With HISS, we obtain for an O vacancy with added H near the interface of monoclinic HfO2(001) on amorphous SiO2 (0.2 Å into the monoclinic HfO2 from interface 1) (remark: one site in one model; a metastable level in HSE06; the defect moves or rebonds away from this site; includes a wider rearrangement of the stack; its depth differs with its charge; the same calculation in HSE06 missed its lab check) a transition level above valence band of monoclinic HfO2 (+1/0) of 5.88 eV and a transition level above valence band of monoclinic HfO2 (0/-1) of 4.54 eV.